regular Ge-Ge bond with added NH near the interface of nitrided GeO2 on Ge(001), 1.1 Å on the germanium side of interface no. 2 | HSE (remark: one site in one model; one charge is only metastable; a lower structure may be missing; the defect moves or rebonds away from this site; its rebonding leaves an atom further out short of a bond; this method missed its lab check) | (+2/0) charge transition level above the Ge VBM -0.43 eV
Ge dangling bond with two Ge back bonds and one O back bond near the Ge(001)/Al$_2$O$_3$ interface after Cl addition, 0.2 Å deep in Ge, interface 2, bottom Ge(001)/Al$_2$O$_3$ interface | r²SCAN (remark: one site in one model; one charge is only metastable; a lower structure may be missing; the same calculation in HSE06 missed its lab check) | (0/-1) charge transition level above the Ge VBM 0.59 eV | (0/-2) charge transition level above the Ge VBM 0.52 eV | (-1/-2) charge transition level above the Ge VBM 0.45 eV
a Ge dangling bond (backed by three Ge) with N in place of the Ge near the interface of SiO2 on Ge(001), 1.0 Å into the Ge from interface 2 | HISS (remark: one site in one model; one charge is only metastable; the same calculation in HSE06 missed its lab check) | (0/-1) charge transition level above the Ge VBM 0.99 eV | (-1/-2) charge transition level above the Ge VBM 1.19 eV
V_O defect in the interface region of HfO$_2$ on Ge(001), d = 0.4 Å from interface 1 (upper Ge(001)/a-HfO$_2$ interface) into amorphous HfO$_2$ | r²SCAN (remark: one site in one model; one charge is only metastable; a nearby site is lower; a lower state of another sort isn't counted; includes a wider rearrangement of the stack; the carrier is trapped on other atoms nearby; a lower structure may be missing; a broken-symmetry spin state; the same calculation in HSE06 missed its lab check) | (+2/+1) charge transition level above the Ge VBM -0.28 eV